First-principles data

Within transition-state theory on PBEsol, the isolated Ag adatom on Zr(0001) at an A step (square microfacet) (remark: the same calculation in r2SCAN+rVV10 missed its lab check on barriers) is found to have a step-down hop rate per path at 25 °C of 520 s⁻¹, a step-down hop rate per path at 100 °C of 41000 s⁻¹, a step-down hop rate per path at 250 °C of 5.9e+06 s⁻¹ and a step-down hop rate per path at 400 °C of 9.3e+07 s⁻¹.
Within transition-state theory on PBEsol with r2SCAN+rVV10's prefactor, a single Sn adatom at a B step (with a triangular microfacet) of Au(111) (remark: the same calculation in r2SCAN+rVV10 missed its lab check on barriers) is found to have a step-down hop rate per path at 25 °C of 22000 s⁻¹, a step-down hop rate per path at 100 °C of 850000 s⁻¹, a step-down hop rate per path at 250 °C of 5.3e+07 s⁻¹ and a step-down hop rate per path at 400 °C of 5.3e+08 s⁻¹.
a single Ag adatom at a close-packed step of Ir(100) was studied in transition-state theory on r2SCAN+rVV10 (remark: this method missed its lab check on barriers), where its step-down hop rate per path at 25 °C equals 1.4 s⁻¹, its step-down hop rate per path at 100 °C equals 410 s⁻¹, its step-down hop rate per path at 250 °C equals 260000 s⁻¹ and its step-down hop rate per path at 400 °C equals 9.3e+06 s⁻¹.
Within transition-state theory on r2SCAN+rVV10 with PBEsol's prefactor, the isolated Cr adatom on Ru(0001) at an A step (square microfacet) (remark: this method missed its lab check on barriers; the program warned about an electronic state; functionals disagree on its spin; the slab's magnetism may be an artefact) is found to have a step-down hop rate per path at 25 °C of 190000 s⁻¹, a step-down hop rate per path at 100 °C of 6.7e+06 s⁻¹, a step-down hop rate per path at 250 °C of 3.9e+08 s⁻¹ and a step-down hop rate per path at 400 °C of 3.8e+09 s⁻¹.